First-principles data

ScCsTe$_2$ (P6$_3$/mmc, No. 194), on the lattice of RbScTe2; SevenNet-0 (machine-learned potential); elastic constant C44 16.36 GPa; Poisson's ratio (Hill average) 0.319; longitudinal speed of sound in a polycrystal 3.193 km/s; transverse speed of sound in a polycrystal 1.645 km/s; elastic Debye temperature 167.5 K
Au2Ge (Fm-3m), on the lattice of Au2Si; GGA-PBEsol; elastic constant C44 22.88 GPa; Poisson's ratio (Hill average) 0.441; longitudinal speed of sound in a polycrystal 3.679 km/s; transverse speed of sound in a polycrystal 1.192 km/s; elastic Debye temperature 154.8 K
CuLuO$_2$ (R$\bar{3}$m, No. 166); SevenNet-l3i5 (machine-learned potential); elastic constant C44 12.17 GPa; Poisson's ratio (Hill average) 0.371
Cr2CdC (R3m); MACE-MPA-0 (machine-learned potential); elastic constant C44 58.12 GPa; Poisson's ratio (Hill average) 0.296; longitudinal speed of sound in a polycrystal 5.976 km/s; transverse speed of sound in a polycrystal 3.216 km/s; elastic Debye temperature 459.1 K
SnZn$_3$Rh$_4$ (I4/mmm, No. 139); PET-MAD-S 1.6 (machine-learned potential); elastic constant C44 89.76 GPa; Poisson's ratio (Hill average) 0.294; longitudinal speed of sound in a polycrystal 5.141 km/s; transverse speed of sound in a polycrystal 2.777 km/s; elastic Debye temperature 381.9 K
Al$_2$La$_4$O (I4/mmm, No. 139); MACE-MPA-0 (machine-learned potential); elastic constant C44 17.02 GPa; Poisson's ratio (Hill average) 0.295
MnLaNP (P4/nmm, No. 129); r²SCAN (remark: doubtful); elastic constant C44 95.99 GPa; orbital moment of the most magnetic element 0.011 μB; Poisson's ratio (Hill average) 0.249; longitudinal speed of sound in a polycrystal 6.601 km/s; transverse speed of sound in a polycrystal 3.817 km/s; elastic Debye temperature 511.7 K
Ni$_6$FeMn (P4/mmm, No. 123); MEAM (force field); elastic constant C44 101.0 GPa; Poisson's ratio (Hill average) 0.302; longitudinal speed of sound in a polycrystal 5.829 km/s; transverse speed of sound in a polycrystal 3.102 km/s; elastic Debye temperature 460.4 K